Q: What does RPBE//rev-vdW-DF2 give for the reaction Ni(CH2CHCH2)(Cp)* → Ni(CH2CCH2)(Cp)* + H* on Ni-terminated δ-Ni2Si(100) (axes b < a < c) precovered with 2.9 N(CH3)2 per nm² (in-plane cell area 1.05 nm²) (remark: the layer rearranges into a higher form than its reference, and a lower one may exist; it binds differently on the clean surface)?
A: The energy of the transition state less that on the clean surface, both relative to the gas is 2.38 eV.